| Compound | Space group | Method | Result |
|---|---|---|---|
| Ti₅Mn₂Ga | I4/mmm | r²SCAN | number of 4p electrons per gallium atom in filled states 2.9; DOS-weighted average of E − EF over occupied Ga 4p states -2.43 eV |
| Ca₂Ag₄Zn₃Ga | P4̄m2 | r²SCAN | number of 4d electrons per silver atom in filled states 9.8; DOS-weighted average of E − EF over occupied Ag 4d states -5.25 eV; number of 3d electrons per zinc atom in filled states 10; DOS-weighted average of E − EF over occupied Zn 3d states -7.56 eV; number of 4s electrons per gallium atom in filled states 1.6; DOS-weighted average of E − EF over occupied Ga 4s states -6.17 eV |
| Ba5Sr5In2 | C2/m | r²SCAN | number of 5p electrons per barium atom in filled states 6.0; DOS-weighted average of E − EF over occupied Ba 5p states -14.62 eV; number of 5s electrons per indium atom in filled states 1.7; DOS-weighted average of E − EF over occupied In 5s states -4.93 eV; number of 5p electrons per indium atom in filled states 3.6; DOS-weighted average of E − EF over occupied In 5p states -0.80 eV |
| LaCu₆Ga₄ | P6̄m2 | r²SCAN | number of 5d electrons per lanthanum atom in filled states 2.5; DOS-weighted average of E − EF over occupied La 5d states -2.32 eV; number of 4f electrons per lanthanum atom in filled states 0.1; DOS-weighted average of E − EF over occupied La 4f states -1.96 eV; number of 3d electrons per copper atom in filled states 9.7; DOS-weighted average of E − EF over occupied Cu 3d states -3.26 eV |
| CdInPS | R3m | r²SCAN+rVV10 | number of 4d electrons per cadmium atom in filled states 10; centre of gravity of the occupied Cd 4d states with respect to the top of the valence band -8.11 eV; number of 5s electrons per indium atom in filled states 1.0; centre of gravity of the occupied In 5s states with respect to the top of the valence band -6.05 eV; number of 5p electrons per indium atom in filled states 1.7; number of 3p electrons per phosphorus atom in filled states 4.0 |
| Sr₂ZnGeN | P2₁/m | r²SCAN | number of 3d electrons per zinc atom in filled states 9.9; DOS-weighted average of E − EF over occupied Zn 3d states -6.84 eV; number of 4s electrons per germanium atom in filled states 1.7; DOS-weighted average of E − EF over occupied Ge 4s states -7.67 eV; number of 4p electrons per germanium atom in filled states 3.9; DOS-weighted average of E − EF over occupied Ge 4p states -1.19 eV |
| CeYbCuTe3 | Cmcm | r²SCAN+rVV10 | number of 3d electrons per copper atom in filled states 9.8; centre of gravity of the occupied Cu 3d states with respect to the top of the valence band -3.02 eV; number of 5s electrons per tellurium atom in filled states 1.6; centre of gravity of the occupied Te 5s states with respect to the top of the valence band -11.77 eV; number of 5p electrons per tellurium atom in filled states 4.5; centre of gravity of the occupied Te 5p states with respect to the top of the valence band -3.36 eV |
| Ta₅Ni | C2/m | r²SCAN | number of 5d electrons per tantalum atom in filled states 4.0; DOS-weighted average of E − EF over occupied Ta 5d states -2.14 eV; number of 3d electrons per nickel atom in filled states 8.7; DOS-weighted average of E − EF over occupied Ni 3d states -2.33 eV |
| LaIr₂SnAs | P4/nmm | r²SCAN | number of 5s electrons per tin atom in filled states 1.3; DOS-weighted average of E − EF over occupied Sn 5s states -8.16 eV; number of 5p electrons per tin atom in filled states 2.7; DOS-weighted average of E − EF over occupied Sn 5p states -3.46 eV; number of 4s electrons per arsenic atom in filled states 1.5; DOS-weighted average of E − EF over occupied As 4s states -12.01 eV |
| Sr₂RhCu₆Zn | C2/m | r²SCAN | number of 4d electrons per rhodium atom in filled states 8.8; DOS-weighted average of E − EF over occupied Rh 4d states -1.89 eV; number of 3d electrons per copper atom in filled states 9.8; DOS-weighted average of E − EF over occupied Cu 3d states -3.10 eV; number of 3d electrons per zinc atom in filled states 10; DOS-weighted average of E − EF over occupied Zn 3d states -7.58 eV |
| TiMoAs₄ | Cm | r²SCAN | number of 4p electrons per arsenic atom in filled states 3.4; DOS-weighted average of E − EF over occupied As 4p states -3.59 eV |
| Ga₇Sn₆ | R3̄m | r²SCAN | number of 4s electrons per gallium atom in filled states 1.3; DOS-weighted average of E − EF over occupied Ga 4s states -5.34 eV; number of 4p electrons per gallium atom in filled states 1.8; DOS-weighted average of E − EF over occupied Ga 4p states -4.53 eV; number of 5s electrons per tin atom in filled states 1.6; DOS-weighted average of E − EF over occupied Sn 5s states -6.38 eV |
| LuAu₄ | I4/m | r²SCAN | number of 5d electrons per lutetium atom in filled states 2.4; DOS-weighted average of E − EF over occupied Lu 5d states -3.49 eV; number of 4f electrons per lutetium atom in filled states 14; DOS-weighted average of E − EF over occupied Lu 4f states -5.05 eV; number of 5d electrons per gold atom in filled states 9.7; DOS-weighted average of E − EF over occupied Au 5d states -4.70 eV |
| BaZnB₂O₅ | C2 | r²SCAN | number of 2p electrons per oxygen atom in filled states 5.1; centre of gravity of the occupied O 2p states with respect to the top of the valence band -3.03 eV |
| ordered PtSe₁.₅S₀.₅ | P3̄m1 | r²SCAN+rVV10 | number of 5d electrons per platinum atom in filled states 8.4; centre of gravity of the occupied Pt 5d states with respect to the top of the valence band -4.57 eV; number of 4p electrons per selenium atom in filled states 4.3; centre of gravity of the occupied Se 4p states with respect to the top of the valence band -3.96 eV; number of 3p electrons per sulfur atom in filled states 4.4; centre of gravity of the occupied S 3p states with respect to the top of the valence band -4.26 eV |
| BiAsO₄ | P2₁/c | r²SCAN | number of 4p electrons per arsenic atom in filled states 1.2; centre of gravity of the occupied As 4p states with respect to the top of the valence band -4.61 eV; number of 2p electrons per oxygen atom in filled states 5.0; centre of gravity of the occupied O 2p states with respect to the top of the valence band -2.44 eV |